DFT results

amorphous InGaZnO₄, Zn atom (bonded to 4 O; 3.61 Å from the defect) at an O vacancy holding two H (charge 0; as two H on metals; the missing O was bonded to 1 Ga and 2 Zn; nearest metals Zn at 1.5 Å, Zn at 2.7 Å, Zn at 2.8 Å, Zn at 3.5 Å and Ga at 3.5 Å) | r²SCAN (remark: such values missed their lab check; a learned potential made the glass; the structure isn't a minimum in HSE06; includes a lasting rearrangement of the glass) | quadrupole coupling C_Q of ⁶⁷Zn: 26.0 MHz | field-gradient asymmetry η: 0.47
one Pb atom on free-standing pristine monolayer 1H-MoS2 | rev-vdW-DF2 on r2SCAN+rVV10 geometries (remark: not checked against measurements; assumes that the spin changes freely) | barrier to pass through the sheet from where it lands: 6.93 eV
monoclinic zirconium(IV) oxide (P2₁/c, #14), Sb_Zr defect | r2SCAN with HSE06 band edges (remark: such peaks were too low in GaN; this method missed its lab check on levels) | emission peak if radiative (hole capture at charge -1): 1.99 eV
gas-phase reaction W(OiPr)6 → W(OiPr)5 + OiPr | a collision-limit estimate on ωB97M-V//PBE0-D3(BJ) (remark: not checked against measurements) | log10 of an upper bound on the high-pressure rate constant in s⁻¹ (200 °C): -12.6 | log10 of an upper bound on the high-pressure rate constant in s⁻¹ (300 °C): -6.6 | log10 of an upper bound on the high-pressure rate constant in s⁻¹ (400 °C): -2.3
orthorhombic antipolar ZrO₂ (space group No. 61, Pbca) containing barium on 3.12% of its cation sites and charge-balancing oxygen vacancies on 1.56% of its O sites, Zr₃₁BaO₆₃ SQS supercell, one configuration, matched to the polar phase's (111) plane at 0% biaxial strain, own lowest-energy orientation | HSE06 on r2SCAN+rVV10 geometries (remark: not checked against measurements) | highest filled level relative to the polar Pca21 film's (aligned at the anions): -0.10 eV | lowest empty level relative to the polar Pca21 film's (aligned at the anions): -0.05 eV
zinc-blende AlAs (F-43m), B migration by the interstitial mechanism, path: the lowest for long-range travel, charge +1 | r²SCAN (remark: a rival form or path lies close; not checked against measurements) | lowest principal value of the saddle's elastic dipole less the ground state's orientation average (positive if it expands the crystal): -5.6 eV | middle principal value of the saddle's elastic dipole less the ground state's orientation average (positive if it expands the crystal): -4.7 eV | highest principal value of the saddle's elastic dipole less the ground state's orientation average (positive if it expands the crystal): -4.1 eV
ordered Hf₀.₅Zr₀.₅O₂ (Pc, #7), V_O–V_Zr complex, polar orthorhombic phase, Hf and Zr in alternate (001) planes, charge -1, spin 1/2, on the O site with 1 Hf and 2 Zr at a mean 2.11 Å, about C1 symmetry, nucleus: Zr with 8 O at 2.04 to 2.73 Å, 2.73 Å from the atom with the most spin | DD-PBE0 on HSE06 geometries (remark: this charge is never the stable one; the isotropic part lacks core polarization) | axial ⁹¹Zr hyperfine coupling b (A∥ = a + 2b): 0.24 MHz
ZnTe (zinc telluride) (F4̄3m, #216), ISF lying in the (111) plane, 2% in-plane biaxial compression | r²SCAN (remark: not checked against measurements) | fault energy: 15.6 mJ/m²
electron-attachment-induced cleavage of vapor-phase SiHBrI into neutral SiHBr and the atomic iodine anion | ωB97M-V//ωB97X-D3(BJ) (remark: not checked against measurements) | thermochemical threshold energy at 0 K: -1.22 eV
polar dissociation of an isolated SnCl₃I molecule to SnCl₂I⁺ and Cl⁻ by electron impact | r2SCAN-D4//ωB97X-D3(BJ) (remark: not checked against measurements) | thermochemical threshold energy at 0 K: 8.21 eV
ordered Ge₀.₂₅Si₀.₇₅ (P4̄m2, #115), Ruᵢ defect, alloy with ordered site occupancies | r²SCAN | distance from the Ru atom to its nearest neighbour, Si (charge 0): 2.44 Å
antipolar orthorhombic (Pbca) Hf0.5Zr0.5O2 with V on 12.5% of the cation sites and N on 6.25% of the anion sites, stress-free, one quasi-random Hf14Zr14V4O60N4 cell | DFT-LDA (remark: not checked against measurements) | shortest edge of the pseudocubic cell: 4.923 Å | middle edge of the pseudocubic cell: 4.990 Å | longest edge of the pseudocubic cell: 5.154 Å